Computed values

C dangling bond (three Si back bonds) near the interface of SiO2 with the polar faces of 4H-SiC, 0.8 Å into the 4H-SiC from interface 2, the C face, (000-1), of 4H-SiC against SiO2, total charge 0, reaction: C• + H2 → C-H + H
functional: DFT-r2SCAN
remark: one path at one site in one model; the same calculation in HSE06 missed its lab check
energy of the initial state relative to the neutral dangling bond alone and H2 in the gas: 0.60 eV
energy of the transition state relative to the neutral dangling bond alone and H2 in the gas: 0.66 eV
reaction energy from separated reactants to separated products: 0.26 eV